First-principles data

Within DFT (LDA), a sheet of PbSe is found to have a calculated direct band gap of 2.045 eV.
A two-dimensional (2D) nanosheet of hafnium(IV) selenide (parallel-stacked bilayer with Se directly above non-interfacial Se) was studied in PBE0@PBE, where its calculated direct band gap equals 3.060 eV.
A two-dimensional (2D) nanosheet of diindium trisulfide (180°-twisted bilayer, S-on-In stacking) was studied in HSEsol, where its calculated direct band gap equals 1.850 eV.
A two-dimensional (2D) nanosheet of STeW (180°-twisted bilayer, S-on-W stacking) was studied in PBE+D3(BJ) (remark: doubtful: the gap is so narrow that the bands may be crossed or inverted), where its calculated direct band gap equals 0.554 eV.
Within DFT (r2SCAN), a two-dimensional (2D) nanosheet of gallium monotelluride (bilayer, parallel stacking, Te above a hollow site) is found to have a calculated direct band gap of 1.706 eV.
A two-dimensional (2D) nanosheet of cadmium dichloride (bilayer, one layer rotated by 180°, Cl directly above Cl) was studied in PBE+D3(BJ), where its calculated direct band gap equals 3.802 eV.
Within r2SCAN+rVV10, a two-dimensional (2D) nanosheet of stannic sulfide (bilayer, one layer rotated by 180°, S directly above S) is found to have a calculated direct band gap of 2.027 eV.
A two-dimensional (2D) nanosheet of gallium monoselenide (bilayer, 0° twist, Se atop Ga) was studied in DFT (LDA), where its calculated direct band gap equals 1.367 eV.
A two-dimensional (2D) nanosheet of GaInSeTe was studied in PBE+D3(BJ), where its calculated direct band gap equals 0.420 eV.
Within HSE06@PBE, a two-dimensional (2D) nanosheet of GaInS₂ (180°-twisted bilayer, S-on-Ga stacking) is found to have a calculated direct band gap of 2.287 eV.
Within hybrid DFT (HSE06), a two-dimensional (2D) nanosheet of dibismuth tritelluride (parallel-stacked bilayer with Te directly above non-interfacial Te) is found to have a calculated direct band gap of 0.901 eV.
A sheet of InSbSe2Te (two layers, parallel, Te over In) was studied in PBE+D3(BJ) (remark: doubtful: the gap is so narrow that the bands may be crossed or inverted), where its calculated direct band gap equals 0.557 eV.
A two-dimensional (2D) nanosheet of SSeSn (180°-twisted bilayer, Se-on-S stacking) was studied in DFT (LDA), where its calculated direct band gap equals 0.951 eV.
Within hybrid DFT (HSE06), a two-dimensional (2D) nanosheet of tungsten(IV) telluride (remark: doubtful: the step to a band edge, which was taken from another method's bands, may not hold here) is found to have a calculated direct band gap of 1.626 eV.
A sheet of PbBr2 (two layers, parallel, Br over Pb) was studied in HSE06@PBE, where its calculated direct band gap equals 3.627 eV.
Within PBE+D3(BJ), a two-dimensional (2D) nanosheet of In₂SeTe (bilayer, parallel stacking, Se above a hollow site) is found to have a calculated direct band gap of 0.908 eV.